- Ni2InSb [Pmma], +1% uniaxial deformation along [001]: PBE distance from nickel to the furthest atom in its first coordination sphere 2.651 angstrom, mean ε_trans -0.321 %
- NaNiSe2 [C2/c], -2% (001) biaxial strain: PBEsol distance from nickel to the furthest atom in its first coordination sphere 2.312 angstrom, strain along the (001) plane normal 2.181 %
- PdNiSi2 [Pmc21]: PBEsol distance from nickel to the furthest atom in its first coordination sphere 2.432 angstrom
- Ni3Sn4 [C2/m], +0.5% (001) biaxial strain: PBEsol distance from nickel to the furthest atom in its first coordination sphere 2.738 angstrom, strain along the (001) plane normal -0.434 %